Computed values

| Crystal | Case | Functional | Remark | Transition level above valence band of bixbyite In2O3 (+4/+3) [eV] |
|---|---|---|---|---|
| near-interfacial O-site C in a heterostructure of amorphous Al2O3 on bixbyite-phase In2O3(001) | 6.2 Å into the bixbyite In2O3 from interface 1 | r2SCAN | one site in one model; a metastable level in HSE06; a nearby site is lower; a lower state of another sort isn't counted; includes a wider rearrangement of the stack; an unsure charge correction; the same calculation in HSE06 missed its lab check | 1.67 |